Calculated properties

Fe3Ir8, film, in (100) orientation,, thickness ≈ 8 Å, indexed as {510} in the underlying cubic cell by r2SCAN (remark: doubtful) => work function φ 5.04 eV
Ca3Cu4Ga4 (#217), (001) surface plane, d_slab = 11.1 Å by HSE06 => work function φ 4.19 eV
Fe3Pt (#139), (100) surface plane, d_slab = 9.1 Å by PBEsol => work function φ 4.68 eV
ScNi2Al2 (#129), (100) surface plane, d_slab = 3.8 Å by r2SCAN => work function φ 4.00 eV
Ti3Rh (#63), (001) surface plane, d_slab = 13.1 Å by r2SCAN => work function φ 4.23 eV
ReSeTe (#216), (001) surface plane, d_slab = 15.3 Å by HISS+SOC => work function φ 4.77 eV
La2PtPd2 (#71), (001) surface plane, d_slab = 12.1 Å by PBEsol => work function φ 2.32 eV
CoAuCu4Sn6 (C2/m), (100) surface, 12.5 Å film by PBEsol => work function φ 4.54 eV
Ag3Te (P63/mmc), (10-11) surface, 10.6 Å film by r2SCAN => work function φ 4.56 eV
L12 TaRh3, (111) surface plane, d_slab = 8.9 Å by HSE06 => work function φ 4.84 eV
Fe2NiGa (#216), (110) surface plane, d_slab = 4.0 Å by PBEsol => work function φ 4.82 eV
ordered Ta2W0.5Mo0.5 (#123), (110) surface plane, d_slab = 4.5 Å by N12 => work function φ 4.34 eV
MgSc2Pd3 (P4/mmm), (101) surface, 9.3 Å film by MVS => work function φ 3.40 eV
Nb7Mo (#139), (100) surface plane, d_slab = 11.5 Å by r2SCAN => work function φ 4.57 eV
SrNiGe3 (I4mm), (100) surface, 4.3 Å film by PBEsol => work function φ 3.86 eV
WCr2, film, in (001) orientation,, ca. 13 Å thick, outermost chromium exchanged for manganese by MS1 => work function φ 3.55 eV
ZrTaO4 (P21/c), (001) surface, 7.9 Å film by HSE06 => work function φ 3.31 eV
VTaC2 (#12), (100) surface plane, d_slab = 12.9 Å by PBEsol => work function φ 3.98 eV
Ag3Cu4 (#166), (11-20) surface plane, d_slab = 5.5 Å by WC (remark: doubtful: the k-mesh, or the interpolation on it, may be too coarse) => work function φ 4.22 eV
CuZrP2 (P4/nmm), (100) surface, 3.6 Å film by MS-B86bl => work function φ 4.25 eV
CoPd2 (#12), (100) surface plane, d_slab = 9.7 Å by PBEsol => work function φ 4.82 eV
Ti2W2C3 (#12), (110) surface plane, d_slab = 8.7 Å by SCAN+rVV10 => work function φ 3.37 eV
Ta2Ru3Al (#123), (110) surface plane, d_slab = 8.8 Å by r2SCAN+rVV10 => work function φ 4.74 eV
CaAg2Sn (#59), (100) surface plane, d_slab = 12.2 Å by HISS => work function φ 3.79 eV
IrRh3 (#221), (111) surface plane, d_slab = 6.6 Å by r2SCAN => work function φ 5.13 eV
SrRhZn (#62), (110) surface plane, d_slab = 7.7 Å by HSEsol+SOC => work function φ 2.81 eV
Rh2Pd7 (#162), (10-10) surface plane, d_slab = 8.2 Å by HSE06 => work function φ 4.64 eV
VCoGe (Pnma), (010) surface, 7.3 Å film by PBEsol => work function φ 4.75 eV
Sb2CrS6 (#12), 2D sheet, 1 monolayer by BEEF-vdW => work function φ 5.72 eV
HfTi2O, (100) film, about 9 Å thick (on the ordered crystal's own axes) by HSE06 => work function φ 4.05 eV
ordered HfAs0.5P0.5 (#160), (11-20) surface plane, d_slab = 9.1 Å by PBEsol => work function φ 4.09 eV
Au3O4 (#14), (001) surface plane, d_slab = 8.1 Å by HSE06 => work function φ 7.06 eV